Crystal, System, Theory, Remark, "Core-level N 1s binding energy (from the vacuum level of the adsorbate-free surface, calibrated to one measured line) [eV]", Core-level N 1s binding-energy shift (relative to the substrate's own line) [eV]
amorphous Si3N4 with 4.3 F and 4.3 NH per nm², "surface N atom (bonded to H and 2 Si; donating an H bond to O; 2.5 Å below the adsorbate-free surface's top heavy atom) beside reacted H2O (split into OH (on Si) and H (on N)), surface coverage 0.86 nm⁻²", HSE06 ΔSCF on r2SCAN+rVV10 geometries, "its lab check passed, but had no case like this; one small patch, and a learned potential made the glass; the surface is metastable, as it has a lower form; other products may be lower", 402.96, 0.06